First-principles data

TlCuScS3 (space group P21/m) was studied in r²SCAN, where its mean Bader charge (Tl) equals 0.69 e, its mean Bader charge (Cu) equals 0.58 e, its mean Bader charge (Sc) equals 1.85 e and its mean Bader charge (S) equals -1.04 e.
tetragonal AgScY2O (space group P4/mmm, #123) was studied in r²SCAN, where its nearest neighbours (Sc–O) equals 2.15 Å, its nearest neighbours (Y–O) equals 2.40 Å and its nearest neighbours (Y–Ag) equals 3.23 Å.
hexagonal perovskite Ta4Ba5O15 was studied in r²SCAN, where its bulk over shear modulus equals 1.90, its longitudinal sound speed equals 5.23 km/s, its transverse sound speed equals 2.91 km/s, its mean sound speed equals 3.24 km/s, its Debye temperature equals 397 K and its minimum lattice thermal conductivity equals 1.0 W/(m K).
Within r²SCAN + SOC, Cs2Rb3Cl5 (space group C2/m) is found to have a valence spin splitting of 0.00 meV, a valence spin splitting coefficient α of 0.00 eV Å, a conduction spin splitting of 0.00 meV and a conduction spin splitting coefficient α of 0.00 eV Å.
Within HSE, monoclinic CrScLa2S6 (space group P21/c, #14) is found to have a calculated least direct gap of 2.04 eV.
monoclinic Sc4Si2C (space group C2/m, #12) was studied in r²SCAN, where its plasma frequency equals 2.48 eV, its rms Fermi velocity equals 3.16 ×10⁵ m/s, its resistivity times mean free path equals 27.6 ×10⁻¹⁶ Ω m², its lowest plasma frequency equals 2.02 eV, its highest plasma frequency equals 2.98 eV and its resistivity times mean free path along best axis equals 20.2 ×10⁻¹⁶ Ω m².
monoclinic ZnCu2GeTeS3 (space group Cm, #8) was studied in r²SCAN, where its electron density of states mass equals 0.17 m_e, its effective density of conduction states at 300 K equals 1.7e+18 per cm³, its distance to the next conduction band equals 1.26 eV, its hole mass equals 0.59 m_e, its hole density of states mass equals 1.3 m_e and its effective density of valence states at 300 K equals 3.7e+19 per cm³.
Within r²SCAN, Ni2AuGe4 (space group R-3m) is found to have an interband ε2 (0.5 eV) of 63, an interband ε2 (0.75 eV) of 41, an interband ε2 (1 eV) of 28, an interband ε2 (1.25 eV) of 30, an interband ε2 (1.5 eV) of 30 and an interband ε2 (2 eV) of 24.